Computed values

formula, space group, case, functional, remark, result, expt.
NbWS2Se2, P3m1, +1% biaxial strain in the (0001) plane, DFT-LDA, -, D(E) averaged from about 0.2 eV below to about 0.2 eV above EF 0.477 states/eV per atom, -
HfTi2IrSi4, Pm, -1.2% biaxial strain in the (001) plane, r²SCAN, -, D(E) averaged from about 0.2 eV below to about 0.2 eV above EF 0.456 states/eV per atom; energy relative to the unstrained structure 3.183 meV/atom; average in-plane stress (tensile positive) -2.663 GPa, -
Bi2LuAlO6, P4/mmm, on the lattice of Bi2ScAlO6, optB86b-vdW, -, D(E) averaged from about 0.2 eV below to about 0.2 eV above EF 0.139 states/eV per atom, -
BaZnCd2O4, "P4/mmm, no. 123", -, GGA-PBEsol, -, D(E) averaged from about 0.2 eV below to about 0.2 eV above EF 0.103 states/eV per atom, -
platinum monosilicide, "P2_13, no. 198", -, WC, -, D(E) averaged from about 0.2 eV below to about 0.2 eV above EF 0.220 states/eV per atom, -
ThRh2, "Fd-3m, no. 227", -, GGA-PBEsol, -, D(E) averaged from about 0.2 eV below to about 0.2 eV above EF 0.919 states/eV per atom; Voigt–Reuss–Hill shear modulus 56.82 GPa; isotropic Young's modulus in the Voigt–Reuss–Hill (VRH) scheme 154.5 GPa; c11 229.1 GPa; c12 160.8 GPa; c44 79.87 GPa, -
WAl, Cmmm, -, revTPSS, -, D(E) averaged from about 0.2 eV below to about 0.2 eV above EF 0.444 states/eV per atom; mean Fermi velocity ⟨vF⟩ 7.009 10⁵ m/s, -
TaWCo6, "P4/mmm, no. 123", -, GGA-PBE, -, D(E) averaged from about 0.2 eV below to about 0.2 eV above EF 0.948 states/eV per atom, -
ScTe, P63/mmc, +2% uniaxial strain along [0001], AM05, "doubtful: the average over energy may be far from the value at the Fermi level itself, and can even change the other way", D(E) averaged from about 0.2 eV below to about 0.2 eV above EF 0.588 states/eV per atom, -
CuIn2Sn2, "I4/mmm, no. 139", -, rSCAN, -, D(E) averaged from about 0.2 eV below to about 0.2 eV above EF 0.406 states/eV per atom, -
CaCuO2, P4/mmm, -, GGA-PBE, -, D(E) averaged from about 0.2 eV below to about 0.2 eV above EF 0.181 states/eV per atom; mean Fermi velocity ⟨vF⟩ 6.585 10⁵ m/s; Drude plasma energy ħω_p averaged over directions 4.227 eV; unscreened plasma energy in the basal plane 5.161 eV; Drude ħω_p (c-axis component) 0.565 eV; ρ × λ (directional average) 18.87 10⁻¹⁶ Ω m², -
Hf2ZrTiSi4, Pm, +4.5% biaxial strain in the (001) plane, SCAN, -, D(E) averaged from about 0.2 eV below to about 0.2 eV above EF 0.273 states/eV per atom, -
MoCrC2, "P6_3/mmc, no. 194", -3% (0001) biaxial strain, GGA-PBE, "doubtful: the average over energy may be far from the value at the Fermi level itself, and can even change the other way", D(E) averaged from about 0.2 eV below to about 0.2 eV above EF 0.310 states/eV per atom, -
AuCuIn8, "C222, no. 21", "-4.5% (001) biaxial strain, out-of-plane dimension fixed", GGA-PBE, doubtful, D(E) averaged from about 0.2 eV below to about 0.2 eV above EF 0.345 states/eV per atom, -
alpha-elemental tantalum, -, -, GGA-PBEsol, -, D(E) averaged from about 0.2 eV below to about 0.2 eV above EF 1.303 states/eV per atom; mean Fermi velocity ⟨vF⟩ 6.131 10⁵ m/s; Voigt–Reuss–Hill shear modulus 69.64 GPa; isotropic Young's modulus in the Voigt–Reuss–Hill (VRH) scheme 188.0 GPa; c11 288.4 GPa; c12 169.6 GPa, "shear modulus 68.6 GPa (bcc), Young's modulus 186 GPa (body-centered cubic, 298 K), C11 267 GPa (bcc), C12 161 GPa (bcc, single crystal, 298 K)"
WHfO4, "Cmmm, no. 65", -, GGA-PBE, -, D(E) averaged from about 0.2 eV below to about 0.2 eV above EF 0.762 states/eV per atom, -
Hf2Ti2VSi3, "Pm, no. 6", -, GGA-PBE, -, D(E) averaged from about 0.2 eV below to about 0.2 eV above EF 0.677 states/eV per atom; spin polarization near the Fermi level 2.48 %; maximum spin magnetic moment on a single atom 0.462 μB, -
HfGeN2, P4/mmm, -, r²SCAN, -, D(E) averaged from about 0.2 eV below to about 0.2 eV above EF 0.325 states/eV per atom; mean Fermi velocity ⟨vF⟩ 7.301 10⁵ m/s, -
WAsBr, -, "two-dimensional crystal, both in-plane lattice constants changed by +1%", PW91, doubtful, D(E) averaged from about 0.2 eV below to about 0.2 eV above EF 0.243 states/eV per atom, -
PbSi3C2Ge2, "Cmm2, no. 35", -, GFN1-xTB (tight binding), -, D(E) averaged from about 0.2 eV below to about 0.2 eV above EF 0.253 states/eV per atom; Voigt–Reuss–Hill shear modulus 47.36 GPa; isotropic Young's modulus in the Voigt–Reuss–Hill (VRH) scheme 123.5 GPa; Voigt-Reuss-Hill Poisson ratio ν_VRH 0.304; polycrystalline longitudinal sound velocity 5.512 km/s; polycrystalline transverse sound velocity 2.925 km/s, -
PtIr3SiGe3, "Pm, no. 6", -, GGA-PBE, -, D(E) averaged from about 0.2 eV below to about 0.2 eV above EF 0.331 states/eV per atom, -
TiMoSe4, "P-6m2, no. 187", -, r²SCAN, -, D(E) averaged from about 0.2 eV below to about 0.2 eV above EF 0.176 states/eV per atom, -
YHF, "F-43m, no. 216", -, DFT-LDA, -, D(E) averaged from about 0.2 eV below to about 0.2 eV above EF 0.384 states/eV per atom; mean Fermi velocity ⟨vF⟩ 4.663 10⁵ m/s, -
AsRuO3, "R3m, no. 160", -, r²SCAN, -, D(E) averaged from about 0.2 eV below to about 0.2 eV above EF 0.675 states/eV per atom, -